Formula  Space group  Functional  Net moment [μB/atom]
LiBC  #194  r²SCAN  0.00
CeNiSb2  #129  r²SCAN+rVV10  0.00
Be2Ge2SbP3  #5  r²SCAN  0.00
Sr2Pt3Ga5  #72  r²SCAN  0.00
KH2PO4  #2  r²SCAN+rVV10  0.00
KTiTaO5  #62  HSEsol  0.00
Fe2Co3Ge  #164  r²SCAN  1.82
Nb2Te  C2/m  r²SCAN+D4  0.00
Ba3B6O11F2  #4  r²SCAN+rVV10  0.00
Ca7Sc16SnSe32  #12  HSEsol  0.00
Ca2ZrTiGe2O10  P-1  r²SCAN+rVV10  0.00
Cu8In4Al4Te15Se  #1  HSEsol  0.00
Ba2P2O7  Pnma  r²SCAN+rVV10  0.00
V6RuGa  #200  r²SCAN  0.00
Hf4Co2Cd5  P2/m  r²SCAN  0.00
Ag5Al  #12  r²SCAN  0.00